[r2SCAN ΔSCF on r2SCAN+rVV10 geometries] monoclinic HfO2(001) after amination, with bridge-bonded NH2 at 3.8 nm⁻² and bridge-bonded OH at 3.8 nm⁻², surface Hf atom (bonded to 5 O and N, and to O of the adsorbate; 1.3 Å below the adsorbate-free surface's top heavy atom) beside intact adsorbed RuO4, θ = 0.95 nm⁻² (remark: its lab check passed, but had no case like this; the surface is metastable, as it has a lower form; less sure for a transition metal in a compound): core-level Hf 4f7/2 binding-energy shift (relative to the substrate's own line) = -0.18 eV, initial-state part of the Hf 4f7/2 shift (relative to the substrate's own line) = -0.28 eV, final-state (screening) part of the Hf 4f7/2 shift (relative to the substrate's own line) = 0.10 eV